DFT results

crystal  system  theory  remark  result
amorphous In-Ga-Zn oxide (In:Ga:Zn = 1:3:2)  O atom (bonded to 1 In, 2 Ga and 1 Zn at 1.93 to 2.21 Å), defect-free, quenched sample 3  LAK on r2SCAN geometries  such values missed their lab check; a learned potential made the glass; the sign means little, as η is near 1  quadrupole coupling C_Q of ¹⁷O -2.53 MHz
a-InGaZnO4 (low density, 4.75 g/cc)  O atom (bonded to 1 In, 1 Ga and 1 Zn at 1.80 to 2.07 Å), defect-free, melt-quenched sample 1  LAK on r2SCAN geometries  such values missed their lab check; a learned potential made the glass  quadrupole coupling C_Q of ¹⁷O 4.66 MHz
In-Ga-Zn oxide (amorphous, 1:4:1 metal atomic ratio)  O atom (bonded to 2 Ga and 1 Zn; 2.92 Å from the defect) at an O vacancy holding one H (charge -1; as H on metal; the missing O was bonded to 3 Ga; nearest metals Ga at 1.8 Å, Ga at 2.2 Å, Ga at 2.4 Å, Ga at 2.8 Å and Zn at 3.2 Å)  LAK on r2SCAN geometries  such values missed their lab check; a learned potential made the glass; it may ionize in a larger cell; metals trap two of the electrons, and in HSE06 such forms are almost never as stable as charge +1  quadrupole coupling C_Q of ¹⁷O 4.83 MHz
In-Ga-Zn oxide (amorphous, 2:1:1 metal atomic ratio)  O atom (bonded to 3 In and 1 Zn at 1.96 to 2.25 Å), defect-free, melt-quenched sample 1  LAK on r2SCAN geometries  such values missed their lab check; a learned potential made the glass  quadrupole coupling C_Q of ¹⁷O 2.40 MHz
In-Ga-Zn oxide (amorphous, 4:1:1 metal atomic ratio)  O atom (bonded to 3 In and 1 Ga at 1.84 to 2.46 Å), defect-free, melt-quenched sample 2  LAK on r2SCAN geometries  such values missed their lab check; a learned potential made the glass  quadrupole coupling C_Q of ¹⁷O 1.51 MHz
amorphous In-Zn mixed oxide with a molar In-to-Zn ratio of 1:5  O atom (bonded to 1 In and 3 Zn; 3.99 Å from the defect) at interstitial H (charge -1; as a hydroxyl; nearest metals Zn at 2.4 Å, Zn at 2.5 Å, Zn at 2.5 Å, Zn at 2.6 Å and Zn at 2.7 Å)  LAK on r2SCAN geometries  such values missed their lab check; a learned potential made the glass; metals trap two of the electrons, and in HSE06 such forms are almost never as stable as charge +1; includes a lasting rearrangement of the glass  quadrupole coupling C_Q of ¹⁷O 1.90 MHz
amorphous In-Zn mixed oxide with a molar In-to-Zn ratio of 1:1  O atom (bonded to 3 In and 1 Zn; 3.25 Å from the defect) at an O vacancy holding one H (charge +1; as H on metal; the missing O was bonded to 1 In and 3 Zn; nearest metals Zn at 1.7 Å, In at 2.2 Å, Zn at 2.4 Å, Zn at 2.5 Å and In at 3.3 Å)  LAK on r2SCAN geometries  such values missed their lab check; a learned potential made the glass  quadrupole coupling C_Q of ¹⁷O -1.76 MHz
amorphous In-Ga-Zn oxide (In:Ga:Zn = 1:3:6)  O atom (bonded to 2 In and 2 Zn; 3.22 Å from the defect) at an O vacancy holding one H (charge -1; as H on metal; the missing O was bonded to 2 In, 1 Ga and 1 Zn; nearest metals In at 2.0 Å, Zn at 2.0 Å, Ga at 2.5 Å, In at 2.6 Å and Zn at 3.1 Å)  r2SCAN  such values missed their lab check; a learned potential made the glass; the structure isn't a minimum in HSE06; metals trap two of the electrons, and in HSE06 such forms are almost never as stable as charge +1; includes a lasting rearrangement of the glass  quadrupole coupling C_Q of ¹⁷O -0.70 MHz; field-gradient asymmetry η 0.52